Computed values

1. m-HfO2, Zr–H defect pair (Zr_Hf–H_i), charge -1, C1 symmetry: HSE06 at r2SCAN's lattice minimum H-Hf bond distance at the defect site 2.009 Å